Computed values

Task: estimate the rVV10 result for a sheet of monoclinic Cl2 O2 W1 (Cc, no. 9) (2L).
Answer: energy of cleavage 0.2 J m⁻²

Q: What does HSE06+D3 give for a sheet of tetragonal I2 O2 Sr2 Zn1 (I4/mmm, no. 139) (2L)?
A: The energy of cleavage is 0.2 J m⁻².

Task: estimate the r2SCAN+D3(BJ) result for a sheet of TaSn2PtSe8 (Pm) (1 layer).
Answer: energy of cleavage 0.3 J m⁻²

Task: estimate the r2SCAN+rVV10 result for a sheet of monoclinic Ge1 Sb2 Se1 Te3 (Pm, no. 6) (1-layer).
Answer: energy of cleavage 0.3 J m⁻²

Task: estimate the r2SCAN+D3(BJ) result for a sheet of monoclinic Al2 Se5 (C2/m, no. 12) (4L).
Answer: energy of cleavage 0.3 J m⁻²

Task: estimate the r2SCAN+D4 result for a sheet of hexagonal ordered In0.5Ga0.5S (P63mc, no. 186) (1-layer).
Answer: energy of cleavage 0.2 J m⁻²

Task: estimate the rVV10 result for a sheet of monoclinic S8 Sn3 Ta1 (C2/m, no. 12) (1-layer).
Answer: energy of cleavage 0.4 J m⁻²

Q: What does HSE06+D3 give for a sheet of trigonal Pt2 Se6 Sn1 (P-31m, no. 162) (1-layer)?
A: The energy of cleavage is 0.2 J m⁻².